DFT results

According to DD-PBE0 on HSE06 geometries, a gallium antisite on the nitrogen site in wurtzite GaN (charge -1, spin 1/2, about Cs symmetry, nucleus: Ga with 4 N at 1.92 to 1.96 Å, 4.99 Å from the atom with the most spin, mean of 2 alike) (remark: the isotropic part lacks core polarization) has a gallium-69 contact hyperfine constant of 37.6 MHz and a dipolar hyperfine coupling T(⁶⁹Ga) (A∥ = A_iso + 2T) of 2.88 MHz.